Formula; Symmetry; Case; Method; Remark; Result
FeCo₂AlC; P4/mmm, no. 123; +1% biaxial strain in the (100) plane; HSE06; "doubtful: the reference from which the result counts may be unsound; without LO-TO splitting"; top optical phonon 756 cm⁻¹
Hg₂Cd₃S₄Se; R3m, no. 160; +3% biaxial strain in the (0001) plane, other dimensions held; Stillinger-Weber (force field); without LO-TO splitting; top optical phonon 355 cm⁻¹
KMgBiCl₆; P312, no. 149; -; PBEsol+D3; -; mean electron mass 1.15 electron masses
Sr₂MgIn₃; Cm, no. 8; -; r2SCAN+SOC; doubtful: it includes the strain energy of another functional's geometry; energy of formation -0.52 eV per atom
Co₃N; P6₃22, no. 182; -1.5% biaxial strain in the (11-20) plane; HSE06; -; calculated band gap 0.00 eV
Ga₃Al₂BAs₆; P3m1, no. 156; +1.6% biaxial strain in the (0001) plane; PET-OMAD-S (machine-learned potential); without LO-TO splitting; top optical phonon 618 cm⁻¹
Pd2Au2Sn; I4/mmm; -; PBEsol; -; resistivity times mean free path, ρλ (along c) 16.27 10⁻¹⁶ Ω m²
CaAg₂Au₃; R3m, no. 160; -; TPSS; -; density of states within about 0.4 eV of the Fermi level 0.362 states/eV per atom